With DFT-PBEsol, we obtain for L10 NiCu(1 0 1) (12.0 Å thick) (remark: doubtful: it includes the strain energy of another functional's geometry) a surface energy of 1.97 J/m2.
Calculations on BaTe3(1 0 0) in P-42_1m, #113 (11.9 Å thick) with DFT-PBE (remark: doubtful: it includes the strain energy of another functional's geometry) yield a surface energy of 0.16 J/m2.
With PET-MAD-S 1.6+D3(BJ) (machine-learned potential), we obtain for β-Si3N4(0001) (4.4 Å thick) a surface energy of 3.34 J/m2. Measurements on Si3N4 (phase not stated) find a mean surface energy of 1.8 J/m² (powder, clean, not oxidised).
With MACE-MPA-0+D3(BJ) (machine-learned potential), we obtain for In2O3(0 1 0) in Pbcn, #60 (5.6 Å thick) a surface energy of 1.52 J/m2.
Calculations on rock-salt BaO(0 0 1) (13.7 Å thick) with rigid-ion Morse (force field) yield a surface energy of 0.58 J/m2.
With DFT (r2SCAN), we obtain for Zr2CN(10-10) in R-3m, #166 (3.8 Å thick) (remark: doubtful: it includes the strain energy of another functional's geometry) a surface energy of 2.68 J/m2.
With DFT-PBE, we obtain for CuNiTe2(10-10) in P-3m1, #164 (3.6 Å thick) a surface energy of 0.39 J/m2.
With PW91, we obtain for In2AlAs2Sb(1 0 0) in Imm2, #44 (6.4 Å thick) (remark: doubtful: it includes the strain energy of another functional's geometry) a surface energy of 0.49 J/m2.